Computed values

compound	system	method	remark	Ga 1s binding energy shift in the initial-state approximation, relative to the Ga mean in the pristine film [eV]	Ga 1s binding energy shift without final-state effects, relative to the same atom in the absence of the defect [eV]
low-density amorphous structure of InGaZnO₄ at 5.53 grams per cubic centimetre	Ga atom (bonded to 4 O; 2.39 Å from the defect) at interstitial H (charge -1; as a hydroxyl; nearest metals Ga at 2.4 Å, In at 2.6 Å, In at 2.8 Å, Ga at 2.8 Å and In at 2.8 Å)	r²SCAN	not checked against measurements; a learned potential made the glass; the structure isn't a minimum in HSE06; metals trap two of the electrons, and in HSE06 such forms are almost never as stable as charge +1; includes a lasting rearrangement of the glass; without the cell's charged background, about 0.2 eV higher per unit of positive charge; with the core hole its sign may differ	0.09	-0.03